DFT results

| Crystal | Space group | System | Theory | Result |
|---|---|---|---|---|
| ZrIn2Al | No. 119 | - | LDA (VWN) | DOS near EF (about ±0.2 eV) 0.368 states/eV per atom; mean Fermi velocity ⟨vF⟩ 6.001 10⁵ m/s |
| Heusler YCu2In | Fm-3m | - | BLYP | DOS near EF (about ±0.2 eV) 0.388 states/eV per atom; mean Fermi velocity ⟨vF⟩ 6.666 10⁵ m/s |
| Ru3Ni2Al5 | P2/m | - | AM05 | DOS near EF (about ±0.2 eV) 0.249 states/eV per atom |
| CsAgF5 | C2/m | on the lattice of FrAgF5 | HSE06 | DOS near EF (about ±0.2 eV) 0.061 states/eV per atom |
| CoGe | No. 62 | (010) in-plane biaxial strain of -2% | r2SCAN+rVV10+SOC | DOS near EF (about ±0.2 eV) 0.773 states/eV per atom; energy relative to the unstrained structure 5.831 meV per atom; average in-plane stress (σxx + σyy)/2 (tensile > 0) -2.989 GPa |
| CsCl-type RuAl | - | uniaxial ε_[001] = -3.6%, ε⊥ = 0 | HSE06 | DOS near EF (about ±0.2 eV) 0.575 states/eV per atom; mean Fermi velocity ⟨vF⟩ 7.205 10⁵ m/s |
| Cd2SnGeAs4 | I-42m | - | LDA | DOS near EF (about ±0.2 eV) 0.105 states/eV per atom |
| W5TiAl2 | No. 115 | - | PBEsol | DOS near EF (about ±0.2 eV) 0.480 states/eV per atom; GH 130.5 GPa; Young's modulus (Voigt–Reuss–Hill average) 331.8 GPa; elastic stiffness constant C11 488.4 GPa; elastic stiffness constant C12 117.1 GPa; elastic stiffness constant C13 127.0 GPa |
| Nb3Co | No. 225 | - | LDA | DOS near EF (about ±0.2 eV) 0.837 states/eV per atom; mean Fermi velocity ⟨vF⟩ 3.157 10⁵ m/s; GH 83.70 GPa; Young's modulus (Voigt–Reuss–Hill average) 222.2 GPa; elastic stiffness constant C11 355.2 GPa; elastic stiffness constant C12 144.2 GPa |
| Zr2TiCu | No. 131 | - | r2SCAN | DOS near EF (about ±0.2 eV) 1.194 states/eV per atom |
| SnGeP2 | No. 122 | - | rev-vdW-DF2 | DOS near EF (about ±0.2 eV) 0.125 states/eV per atom |
| Y3As2Bi | P-3m1 | - | LDA+U | DOS near EF (about ±0.2 eV) 0.242 states/eV per atom |